Hg2PbSeTe2 (P3m1, no. 156)
functional: optB86b-vdW
calculated band-gap energy: 0.0 eV

CaGeTeSe (P2/m, no. 10)
functional: r2SCAN
formation enthalpy: -1.0 eV per atom

ZnCd2MgTe4 (P-42m, no. 111)
functional: r2SCAN
remark: without LO-TO splitting
highest-frequency Γ mode without LO–TO splitting: 253 cm^-1

Co2RuNb (P4/mmm, no. 123), +1.5% shear strain between [001] and [110]
functional: SCAN+rVV10
near-Fermi-level density of states (DOS, window half-width ≈ 0.2 eV): 0.857 states/eV per atom
Fermi velocity averaged over the Fermi surface: 3.620 10⁵ m/s
strain energy Es: 1.528 meV per atom
stress in shear: 2.761 GPa

CsCl-type RbI (Pm-3m)
functional: GLLB-SC
calculated band-gap energy: 6.5 eV
observed: RbI (phase not stated): band gap 6.26 eV (10 K)

Al2SrSe4 (Cccm, no. 66)
functional: r2SCAN
remark: without LO-TO splitting
highest-frequency Γ mode without LO–TO splitting: 436 cm^-1

Mg3SSe2 (Immm, no. 71), at 10 GPa
functional: DD-RSH-CAM
calculated minimum direct band gap: 3.451 eV

ReAlSn (I4mm)
functional: LDA
atomic volume: 16 Å³ per atom

YTi2N3 (P-3m1)
functional: PBEsol+DMFT
largest paramagnetic-state d-shell local moment at long times: 0.071 μB
maximum equal-time d-shell moment: 1.395 μB
quasiparticle mass renormalisation: 1.160

SrLiP (P6_3/mmc, no. 194)
functional: M11-L
calculated minimum direct band gap: 1.714 eV

InSn (P4/mmm), -1% uniaxial strain along [100]
functional: r2SCAN+SOC
remark: doubtful: the k-mesh, or the interpolation on it, may be too coarse
atomic volume: 27 Å³ per atom

AlAuNi2 (P4/mmm, no. 123)
functional: PBEsol
formation enthalpy: -0.4 eV per atom

Zn3CdTe2S2 (Amm2, no. 38)
functional: r2SCAN+D3(BJ)
directionally averaged hole effective mass (harmonic mean): 0.326 m0
maximum phonon frequency at Γ (simulation cell): 284.3 cm^-1

ordered Rb0.5K1.5Se (P-4m2, no. 115)
functional: optPBE-vdW
formation enthalpy: -1.2 eV per atom

SnCsH (Ama2, no. 40)
functional: BLYP
remark: without LO-TO splitting
highest-frequency Γ mode without LO–TO splitting: 1390 cm^-1

Ir3Pt (Cmmm, no. 65)
functional: r2SCAN
atomic volume: 14 Å³ per atom

KCsTe (F-43m, no. 216)
functional: PET-OMat-S+D3(BJ) (machine-learned potential)
longitudinal acoustic velocity (polycrystalline average): 2.374 km s⁻¹
isotropic aggregate VS: 1.140 km s⁻¹
Debye characteristic temperature from elastic data: 102.5 K

Ruddlesden-Popper Ba2SnO4 (I4/mmm)
functional: HSE06
calculated minimum direct band gap: 4.695 eV

rock-salt ZnO (Fm-3m, no. 225), -1.5% uniaxial strain along [001]
functional: LDA
strain energy Es: 1.088 meV per atom
axial stress under uniaxial loading (tensile positive): -2.476 GPa

WTi4 (R-3m, no. 166)
functional: optB88-vdW
atomic volume: 17 Å³ per atom

Ca2LiPSe (P4/mmm, no. 123)
functional: r2SCAN
mean electronic dielectric constant ε∞: 5.995
polarization-averaged long-wavelength refractive index: 2.449

Au2GeSSe2 (Cmc21)
functional: PBEsol
lowest optical phonon frequency at Γ (imaginary shown as negative): 26.88 cm^-1

Zn3Cd2Se3TeS (Cm, no. 8)
functional: r2SCAN
remark: doubtful
directionally averaged hole effective mass (harmonic mean): 0.556 m0

Cs2MgH4 (I4/mmm)
functional: PET-OMat-S+D3(BJ) (machine-learned potential)
formation enthalpy: -0.3 eV per atom